{"formula": "NaYS2", "sg": "R-3m, rhombohedral", "xc": "r²SCAN", "second-order elastic constant C11 [GPa]": 115, "second-order elastic constant C12 [GPa]": 29.1, "second-order elastic constant C13 [GPa]": 24.0, "second-order elastic constant C33 [GPa]": 71.2, "second-order elastic constant C44 [GPa]": 27.4, "second-order elastic constant C14 [GPa]": 4.1}
{"formula": "YF3", "sg": "P6_3/mmc, hexagonal", "xc": "r²SCAN", "remark": "elastically unstable", "second-order elastic constant C11 [GPa]": 149, "second-order elastic constant C12 [GPa]": 196, "second-order elastic constant C13 [GPa]": 70.6, "second-order elastic constant C33 [GPa]": 315, "second-order elastic constant C44 [GPa]": 33.9}
{"formula": "CaYNi", "sg": "Cmcm", "xc": "r²SCAN", "second-order elastic constant C44 [GPa]": 30.2, "second-order elastic constant C55 [GPa]": 17.9, "second-order elastic constant C66 [GPa]": 18.2}
{"formula": "La2Sc2Si2O", "sg": "I4/mmm, tetragonal", "xc": "r²SCAN", "second-order elastic constant C11 [GPa]": 172, "second-order elastic constant C12 [GPa]": 64.2, "second-order elastic constant C13 [GPa]": 40.0, "second-order elastic constant C33 [GPa]": 125, "second-order elastic constant C44 [GPa]": 46.7, "second-order elastic constant C66 [GPa]": 87.6}
{"formula": "LaFe4Al8", "sg": "I4/mmm", "xc": "r²SCAN", "second-order elastic constant C11 [GPa]": 254, "second-order elastic constant C12 [GPa]": 32.0, "second-order elastic constant C13 [GPa]": 34.6, "second-order elastic constant C33 [GPa]": 257, "second-order elastic constant C44 [GPa]": 61.4, "second-order elastic constant C66 [GPa]": 69.3}
{"formula": "Y5SnS5", "sg": "C2/m", "xc": "r2SCAN+rVV10", "second-order elastic constant C44 [GPa]": 32.6, "second-order elastic constant C55 [GPa]": 56.5, "second-order elastic constant C66 [GPa]": 31.7, "second-order elastic constant C15 [GPa]": -13.7, "second-order elastic constant C25 [GPa]": 0.2, "second-order elastic constant C35 [GPa]": 19.8}
{"formula": "CaAuGa3", "sg": "I4mm", "xc": "r²SCAN", "second-order elastic constant C11 [GPa]": 111, "second-order elastic constant C12 [GPa]": 32.6, "second-order elastic constant C13 [GPa]": 68.3, "second-order elastic constant C33 [GPa]": 123, "second-order elastic constant C44 [GPa]": 28.7, "second-order elastic constant C66 [GPa]": 33.5}
{"formula": "SrSn3", "sg": "R-3m, rhombohedral", "xc": "r²SCAN", "second-order elastic constant C11 [GPa]": 62.4, "second-order elastic constant C12 [GPa]": 18.6, "second-order elastic constant C13 [GPa]": 23.9, "second-order elastic constant C33 [GPa]": 25.7, "second-order elastic constant C44 [GPa]": 14.3, "second-order elastic constant C14 [GPa]": 2.3}
{"formula": "Y5AuZn4", "sg": "P4/mmm, tetragonal", "xc": "r²SCAN", "second-order elastic constant C11 [GPa]": 108, "second-order elastic constant C12 [GPa]": 52.0, "second-order elastic constant C13 [GPa]": 51.2, "second-order elastic constant C33 [GPa]": 104, "second-order elastic constant C44 [GPa]": 46.7, "second-order elastic constant C66 [GPa]": 48.3}
{"formula": "NbVCu2Si4", "sg": "P4mm, tetragonal", "xc": "r²SCAN", "second-order elastic constant C11 [GPa]": 308, "second-order elastic constant C12 [GPa]": 131, "second-order elastic constant C13 [GPa]": 100, "second-order elastic constant C33 [GPa]": 268, "second-order elastic constant C44 [GPa]": 127, "second-order elastic constant C66 [GPa]": 145}
{"formula": "rock salt CsF", "observed": "C11 50.8 GPa (300 K), C12 13.8 GPa (NaCl structure, single crystal, 298 K, adiabatic, ultrasonic), C44 7.03 GPa (NaCl structure, single crystal, 298 K, adiabatic, ultrasonic)", "xc": "r²SCAN", "second-order elastic constant C11 [GPa]": 51.1, "second-order elastic constant C12 [GPa]": 13.4, "second-order elastic constant C44 [GPa]": 7.2}
{"formula": "Mg5In", "sg": "Amm2, orthorhombic", "xc": "r²SCAN", "second-order elastic constant C11 [GPa]": 68.5, "second-order elastic constant C12 [GPa]": 28.6, "second-order elastic constant C13 [GPa]": 26.7, "second-order elastic constant C22 [GPa]": 72.1, "second-order elastic constant C23 [GPa]": 29.9, "second-order elastic constant C33 [GPa]": 69.4}
{"formula": "GdOsB4", "sg": "Pbam, orthorhombic", "xc": "r²SCAN", "second-order elastic constant C44 [GPa]": 174, "second-order elastic constant C55 [GPa]": 187, "second-order elastic constant C66 [GPa]": 223}
{"formula": "Ba3In2As4", "sg": "Pnnm, orthorhombic", "xc": "r2SCAN+rVV10", "second-order elastic constant C11 [GPa]": 40.9, "second-order elastic constant C12 [GPa]": 28.5, "second-order elastic constant C13 [GPa]": 27.1, "second-order elastic constant C22 [GPa]": 80.2, "second-order elastic constant C23 [GPa]": 32.8, "second-order elastic constant C33 [GPa]": 82.9}
{"formula": "U2O2Cl5", "sg": "Cmmm, orthorhombic", "xc": "r2SCAN+U", "second-order elastic constant C11 [GPa]": 106, "second-order elastic constant C12 [GPa]": 27.8, "second-order elastic constant C13 [GPa]": 8.6, "second-order elastic constant C22 [GPa]": 51.3, "second-order elastic constant C23 [GPa]": 4.5, "second-order elastic constant C33 [GPa]": 265}
{"formula": "Ta2RhPd", "sg": "I4/mmm", "xc": "r²SCAN", "second-order elastic constant C11 [GPa]": 290, "second-order elastic constant C12 [GPa]": 250, "second-order elastic constant C13 [GPa]": 173, "second-order elastic constant C33 [GPa]": 394, "second-order elastic constant C44 [GPa]": 122, "second-order elastic constant C66 [GPa]": 135}
{"formula": "IrCu2Zn6", "sg": "P-3m1, trigonal", "xc": "r²SCAN", "second-order elastic constant C11 [GPa]": 233, "second-order elastic constant C12 [GPa]": 102, "second-order elastic constant C13 [GPa]": 69.9, "second-order elastic constant C33 [GPa]": 219, "second-order elastic constant C44 [GPa]": 23.9, "second-order elastic constant C14 [GPa]": 30.8}
{"formula": "EuGe", "sg": "Cmcm, orthorhombic", "xc": "r²SCAN", "second-order elastic constant C44 [GPa]": 24.6, "second-order elastic constant C55 [GPa]": 56.5, "second-order elastic constant C66 [GPa]": 27.2}
{"formula": "KSeCN", "sg": "P2_1/c, monoclinic", "xc": "r2SCAN+rVV10", "second-order elastic constant C46 [GPa]": -4.1}
{"formula": "MnTi4S8", "sg": "C2/m", "xc": "r²SCAN", "second-order elastic constant C46 [GPa]": -4.0}
{"formula": "C6H5FN2O4", "sg": "Pc, monoclinic", "xc": "r2SCAN+rVV10", "remark": "elastically unstable", "second-order elastic constant C46 [GPa]": -0.7}
{"formula": "AuTeBr8", "sg": "P-1, triclinic", "xc": "r2SCAN+rVV10", "second-order elastic constant C11 [GPa]": 24.3, "second-order elastic constant C12 [GPa]": 9.7, "second-order elastic constant C13 [GPa]": 6.1, "second-order elastic constant C22 [GPa]": 20.3, "second-order elastic constant C23 [GPa]": 10.8, "second-order elastic constant C33 [GPa]": 17.4}
{"formula": "Nd2CoGe2", "sg": "C2/m, monoclinic", "xc": "r²SCAN", "second-order elastic constant C46 [GPa]": 4.9}
{"formula": "LiCa2Ge3", "sg": "Pnnm, orthorhombic", "xc": "r²SCAN", "second-order elastic constant C44 [GPa]": 28.1, "second-order elastic constant C55 [GPa]": 42.8, "second-order elastic constant C66 [GPa]": 32.5}
{"formula": "Y2W2Si2C", "sg": "C2/m, monoclinic", "xc": "r²SCAN", "second-order elastic constant C44 [GPa]": 121, "second-order elastic constant C55 [GPa]": 88.8, "second-order elastic constant C66 [GPa]": 88.6, "second-order elastic constant C15 [GPa]": 34.4, "second-order elastic constant C25 [GPa]": 0.8, "second-order elastic constant C35 [GPa]": 3.1}
{"formula": "CuSeO4", "sg": "C2/c, monoclinic", "xc": "r²SCAN", "second-order elastic constant C11 [GPa]": 77.6, "second-order elastic constant C12 [GPa]": 21.3, "second-order elastic constant C13 [GPa]": 15.3, "second-order elastic constant C22 [GPa]": 25.0, "second-order elastic constant C23 [GPa]": 13.2, "second-order elastic constant C33 [GPa]": 51.8}
{"formula": "Mg2ZrIr2", "sg": "Cmmm, orthorhombic", "xc": "r²SCAN", "remark": "elastically unstable", "second-order elastic constant C44 [GPa]": -79.5, "second-order elastic constant C55 [GPa]": 62.5, "second-order elastic constant C66 [GPa]": 52.5}
{"formula": "Ca3Pt2Zn4", "sg": "C2/m, monoclinic", "xc": "r²SCAN", "second-order elastic constant C46 [GPa]": -2.3}
{"formula": "YRuB2", "sg": "Pnma, orthorhombic", "xc": "r²SCAN", "second-order elastic constant C11 [GPa]": 328, "second-order elastic constant C12 [GPa]": 81.9, "second-order elastic constant C13 [GPa]": 124, "second-order elastic constant C22 [GPa]": 382, "second-order elastic constant C23 [GPa]": 137, "second-order elastic constant C33 [GPa]": 330}
{"formula": "MnZr2Se4", "sg": "C2/m", "xc": "r²SCAN", "second-order elastic constant C46 [GPa]": -8.0}
{"formula": "Ag2(SO4)F", "sg": "C2, monoclinic", "xc": "r2SCAN+rVV10", "second-order elastic constant C46 [GPa]": -0.3}
{"formula": "Bi2ZnO4", "sg": "C2/m, monoclinic", "xc": "r²SCAN", "second-order elastic constant C46 [GPa]": -2.5}